When Sr4Ru2CoNiSi4 in C2 is calculated with r2SCAN+rVV10, the volume per atom is 23.7 Å3/atom.

When tetragonal In2 Ti1 Zn1 in P4/mmm is calculated with SevenNet-l3i5 (machine-learned potential), the volume per atom is 19.5 Å3/atom.